{"compound": "amorphous Si₃N₄ functionalized with NH₂ (4.3/nm²) and NH (4.3/nm²)", "system": "etch step (*N)3Si(NH2) + HF(g) + HF(g) → (*N)3SiF + HF(g) + NH3(g) (HF replacing NH2, with a second HF as the proton's relay), at the Si atom initially coordinated to four N atoms at 1.72, 1.75, 1.77 and 1.77 Å, breaking the 1.72 Å bond, 1.16 nm² supercell", "method": "transition-state theory on rev-vdW-DF2//r2SCAN+rVV10", "remark": "r2SCAN+rVV10 missed its lab check on barriers; a higher saddle may lie on the way; a proton is already shared or passed in the adsorbed state; its edge-sharing tetrahedra may be unusually reactive; one patch of a glass that a learned potential made; one site of one small amorphous model; the saddle covers only a later part of the step; the surface is metastable, as it has a lower form", "log₁₀ of the surface reaction rate constant k (s⁻¹) from the adsorbed state at 25 °C": -6.4, "log₁₀ of the surface reaction rate constant k (s⁻¹) from the adsorbed state at 250 °C": 2.2, "log₁₀ of the surface reaction rate constant k (s⁻¹) from the adsorbed state at 600 °C": 6.8}
{"compound": "amorphous SiO2 with 4.1 OH per nm²", "system": "reaction O-H* + O-SiF3* → (O)2SiF2* + HF (later ligand exchange; following O-H* + SiF4 → O-SiF3* + HF; the grafted Si is bonded to one O of the surface), 1.45 nm² cell", "method": "transition-state theory on RPBE//r2SCAN+rVV10", "remark": "r2SCAN+rVV10 missed its lab check on barriers; a higher saddle may lie on the way; one patch of a glass that a learned potential made", "log10(k/s⁻¹) at 100 °C": -4.3, "log10(k/s⁻¹) at 200 °C": -1.1, "log10(k/s⁻¹) at 300 °C": 0.9, "log10(k/s⁻¹) at 400 °C": 2.4}
{"compound": "4H-SiC(0001):OH, one OH group per outermost Si", "system": "reaction O-H* + ZnEt2 → O-ZnEt* + C2H6 (first ligand exchange), simulation cell of area 0.98 nm²", "method": "transition-state theory on HSE06-D3(BJ)//r2SCAN+rVV10 with a ωB97M-V cluster correction", "remark": "r2SCAN+rVV10 missed its lab check on barriers; on the hexagonally stacked one of this polytype's two terraces", "log10 k for the surface reaction of the adsorbed reactant (k in s⁻¹, 100 °C)": 4.9, "log10 k for the surface reaction of the adsorbed reactant (k in s⁻¹, 200 °C)": 6.4, "log10 k for the surface reaction of the adsorbed reactant (k in s⁻¹, 300 °C)": 7.4, "log10 k for the surface reaction of the adsorbed reactant (k in s⁻¹, 400 °C)": 8.1}
{"compound": "otherwise clean InAs(110)", "system": "reaction CH3* → CH2* + H* (decomposition of an adsorbed fragment; the group's H moves to a surface As atom that is bonded to its site, and its C atom bonds to a surface In atom that is two bonds from its site) at two bonded surface atoms (In-CH3 and As-H), 1.57 nm² cell", "method": "transition-state theory on RPBE//r2SCAN+rVV10", "remark": "r2SCAN+rVV10 missed its lab check on barriers", "log10(k/s⁻¹) at 400 °C": -10.4, "log10(k/s⁻¹) at 550 °C": -6.2, "log10(k/s⁻¹) at 700 °C": -3.2}
{"compound": "(001)-oriented silicon with a clean 2×1 surface", "system": "reaction H2O(g) → OH* + H* (dissociative adsorption) at facing atoms of two dimer rows (bare Si and bare Si), simulation cell of area 2.36 nm²", "method": "transition-state theory on rev-vdW-DF2//r2SCAN+rVV10", "remark": "r2SCAN+rVV10 missed its lab check on barriers; a state with two lone dangling bonds may have a lower, spin-polarized form", "log10 k for the surface reaction of the adsorbed reactant (k in s⁻¹, 800 °C)": 10.4, "log10 k for the surface reaction of the adsorbed reactant (k in s⁻¹, 1000 °C)": 10.8}
{"compound": "otherwise Cl-passivated Ge(001)-2×1 surface", "system": "reaction F* + H* → HF(g) (recombinative desorption) at the two atoms of one dimer (Ge-F and Ge-H), surface supercell of 2.56 nm²", "method": "transition-state theory on HSE06-D3(BJ)//r2SCAN+rVV10 with a ωB97M-V cluster correction", "remark": "r2SCAN+rVV10 missed its lab check on barriers", "log10(k/s⁻¹) at 300 °C": -3.1, "log10(k/s⁻¹) at 400 °C": -0.7, "log10(k/s⁻¹) at 500 °C": 1.1}
{"compound": "otherwise Cl-passivated Ge(001)-2×1 surface", "system": "reaction CH3* + H* → CH4(g) (recombinative desorption) at the two atoms of one dimer (Ge-CH3 and Sn-H), surface supercell of 2.56 nm²", "method": "transition-state theory on r2SCAN+rVV10", "remark": "this method missed its lab check on barriers; the surface rearranged as it relaxed", "log10(k/s⁻¹) at 300 °C": -3.3, "log10(k/s⁻¹) at 400 °C": -0.9, "log10(k/s⁻¹) at 500 °C": 1.0}
{"compound": "adsorbate-free m-HfO₂(-111)", "system": "ligand transfer O* + TaF5 → O-TaF4* + F*, which hands F to a top Hf atom (originally bonded to 6 O), cell area 1.31 nm²", "method": "transition-state theory on ωB97M-V//r2SCAN+rVV10", "remark": "not checked against measurements; a higher saddle may lie on the way", "log10 k (k in s⁻¹) at 150 °C, starting from the adsorbed state": 4.0, "log10 k (k in s⁻¹) at 250 °C, starting from the adsorbed state": 5.5, "log10 k (k in s⁻¹) at 350 °C, starting from the adsorbed state": 6.5}
{"compound": "otherwise clean InN(10-10)", "system": "reaction NH2* → NH* + H* (decomposition of an adsorbed fragment; the group's H moves to a surface N atom that is three or more bonds from its site, and its N atom bonds to a surface In atom that is two bonds from its site) at two bonded surface atoms (In-NH2 and N-H), 1.61 nm² cell", "method": "transition-state theory on r2SCAN+rVV10", "remark": "this method missed its lab check on barriers; the surface rearranged as it relaxed", "log10(k/s⁻¹) at 400 °C": 3.2, "log10(k/s⁻¹) at 550 °C": 5.0, "log10(k/s⁻¹) at 700 °C": 6.2}
{"compound": "otherwise bare AlSb(110)", "system": "reaction C(CH3)3* → H* + CH2C(CH3)2(g) (β-hydride elimination; the group's β H atom goes to a surface Sb atom that is bonded to its site) at two bonded surface atoms (Al-C(CH3)3 and bare Sb), surface supercell of 1.61 nm²", "method": "transition-state theory on rev-vdW-DF2//r2SCAN+rVV10", "remark": "not checked against measurements; a lower path may exist", "log10(k/s⁻¹) at 400 °C": 0.9, "log10(k/s⁻¹) at 550 °C": 3.1, "log10(k/s⁻¹) at 700 °C": 4.7}
{"compound": "hydroxylated (0001) surface of α-Al₂O₃ with a bridging OH density of 15.3 nm⁻²", "system": "reaction O-H* + O-TaCl4* → (O)2TaCl3* + HCl (later ligand exchange; following O-H* + TaCl5 → O-TaCl4* + HCl; the grafted Ta is bonded to one O and two OH of the surface), surface supercell of 1.37 nm²", "method": "transition-state theory on HSE06-D3(BJ)//r2SCAN+rVV10", "remark": "r2SCAN+rVV10 missed its lab check on barriers; a higher saddle may lie on the way; the products lie above the transition state", "log10(k/s⁻¹) at 100 °C": 5.6, "log10(k/s⁻¹) at 200 °C": 7.1, "log10(k/s⁻¹) at 300 °C": 8.1, "log10(k/s⁻¹) at 400 °C": 8.9}
{"compound": "surface-fluorinated wurtzite ZnO(10-10), θ(F) = 11.9 nm⁻²", "system": "ligand transfer F* + CH3COCl → Cl* + CH3COF, which hands Cl to a top Zn atom (originally bonded to 4 F and 1 O), cell area 1.34 nm²", "method": "transition-state theory on r2SCAN+rVV10", "remark": "this method missed its lab check on barriers; a higher saddle may lie on the way; other bonds change too; the barrier may be largely the molecule's release from another site; the surface is metastable, as it has a lower form", "log10 k (k in s⁻¹) at 150 °C, starting from the adsorbed state": 9.8, "log10 k (k in s⁻¹) at 250 °C, starting from the adsorbed state": 10.3, "log10 k (k in s⁻¹) at 350 °C, starting from the adsorbed state": 10.6}